HSE06 (relaxed in HSE06) gives the N_O defect in a-In-Ga-O (In/Ga = 1/5) (at an O site originally bonded to Ga at 1.85 Å, Ga at 1.90 Å, Ga at 1.91 Å, Fermi level at the conduction band minimum, against ½N2 and ½O2) (remark: a learned potential made the glass; not checked against measurements, and a related check on crystals missed; one site in one model) a defect formation energy, q = +1 of 5.81 eV, a defect formation energy, q = 0 of 4.42 eV and a defect formation energy, q = -1 of 2.49 eV.
optB88-vdW//rev-vdW-DF2 gives CH₃NCH adsorbed on the Co(0001) surface (remark: the same calculation in rev-vdW-DF2 missed its lab check) an energy of formation from CH₄(g), NH₃(g) and H₂(g) of 1.77 eV.
r2SCAN+rVV10//rev-vdW-DF2 predicts that Ti(HCl)(NH₂)Cl₂ on the N/Ti-terminated (100) surface of TiN (remark: the same calculation in rev-vdW-DF2 missed its lab check) has a formation energy taking Ti(s), HCl(g), NH₃(g) and H₂(g) as the reference states of -6.54 eV.
r2SCAN+rVV10//rev-vdW-DF2 gives adsorbed Co(CH₂CHCH₂)(CO) on Si-terminated CoSi₂(111) (remark: the same calculation in rev-vdW-DF2 missed its lab check) a formation energy taking Co(s), CH₄(g), H₂O(g) and H₂(g) as the reference states of 3.80 eV.
r2SCAN+rVV10//rev-vdW-DF2 gives Ta(HBr)NBr₄ adsorbed on the N termination of epsilon-TaN(10-11) (remark: the same calculation in rev-vdW-DF2 missed its lab check) a formation energy taking Ta(s), HBr(g), NH₃(g) and H₂(g) as the reference states of -8.16 eV.
HISS predicts that interstitial H near the Si(001)/Al₂O₃ interface (0.2 Å into the Si from interface 2, the lower (001) face of Si against Al2O3, bonded to 1 O at charge +1, bonded to 1 Si at charge -1, Fermi level at the VBM of Si, against H2 molecules) (remark: one site in one model; not converged with the cell's size; its depth differs with its charge; not checked against measurements) has a formation energy (q = +1) of -0.22 eV.
HISS gives a single N-for-O substitution in an amorphous oxide with cation composition In:Ga:Zn = 2:3:1 (at an O site originally bonded to Ga at 1.84 Å, Ga at 1.87 Å, In at 2.07 Å, Fermi level at the conduction band minimum, against ½N2 and ½O2) (remark: a learned potential made the glass; not checked against measurements, and a related check on crystals missed; a single hole may be bound too weakly; one site in one model) a defect formation energy, q = 0 of 4.63 eV.
RPBE//rev-vdW-DF2 gives Ti(C2H4)CpCl2 adsorbed on Al-terminated γ-TiAl(110) (remark: the same calculation in rev-vdW-DF2 missed its lab check) a formation energy taking Ti(s), CH₄(g), HCl(g) and H₂(g) as the reference states of 5.94 eV.